DFT results

LiNbO3-type ZnTiO<sub>3</sub> (space group R3c), under biaxial strain of -3% in the (0001) plane by PBEsol → lowest optical phonon at the zone centre (negative if imaginary) 136.2 cm⁻¹, mean electronic relative permittivity 6.131, long-wavelength refractive index (mean over directions) 2.476, birefringence (extraordinary less ordinary index) -0.072
Ta2ZnAl (space group Amm2), +1% biaxial strain in the (001) plane by PBEsol → density of states within about 0.2 eV of the Fermi level 0.474 states/eV per atom, mean Fermi velocity 3.874 10⁵ m/s, energy relative to the unstrained cell 3.323 meV/atom, mean in-plane stress, positive in tension 3.291 GPa
GaAlB<sub>2</sub>N<sub>4</sub> (space group Cm), under biaxial strain of -1.6% in the (100) plane by PBEsol on HSE06 bands with spin–orbit coupling → electron mobility at 300 K (mean over directions) 67.51 cm²/(V s), electron mobility at 300 K (in the strained plane, on average) 83.39 cm²/(V s), electron mobility at 300 K (normal to the strained plane) 35.74 cm²/(V s), hole mobility at 300 K (mean over directions) 76.06 cm²/(V s), hole mobility at 300 K (in the strained plane, on average) 100.6 cm²/(V s), hole mobility at 300 K (normal to the strained plane) 27.04 cm²/(V s)
AgInSiTe<sub>4</sub> (space group I-4) by r²SCAN → hole mass (harmonic mean over directions) 0.343 m_e
MgLu<sub>3</sub>O (space group Pm-3m) by HSE06 (remark: without LO-TO splitting) → top optical phonon 349 cm⁻¹
NbPdPt (space group Imm2), keeping the NbCoPd lattice by AM05 → theoretical band gap 0.00 eV
MgSc<sub>2</sub>O<sub>4</sub> (space group Cmce) by r²SCAN → mean electron mass 1.18 electron masses
C15 ZrNi<sub>2</sub> by PBEsol → lowest optical phonon at the zone centre (negative if imaginary) 98.23 cm⁻¹